With PET-OMat-S (machine-learned potential), we obtain for NbZrSi₂O₈ in I4̄m2 a mean atomic volume of 11.1 Å^3/atom. Calculations on ordered Hf₀.₂₅Zr₀.₇₅N in C2/m (uniaxial strain ∥ [010]: +2.4%) with r2SCAN meta-GGA yield a mean atomic volume of 12.1 Å^3/atom. Calculations on YScAlN₃ in P3m1 with r2SCAN meta-GGA yield a mean atomic volume of 11.4 Å^3/atom. Calculations on Ga₃Al₃As₅Sb in Cm (under biaxial strain of -1% in the (001) plane) with PBE+D3(BJ) yield a mean atomic volume of 23.6 Å^3/atom.